{"compound": "Sn₂Ta₂O₇", "space_group": "C2/m", "method": "LAK", "mh* (harmonic average over directions) [m_e]": 0.914}
{"compound": "BaMnOsO6", "space_group": "P312", "system": "-4.5% biaxial strain in the (0001) plane", "method": "r²SCAN", "volume per atom [A^3/atom]": 13.8}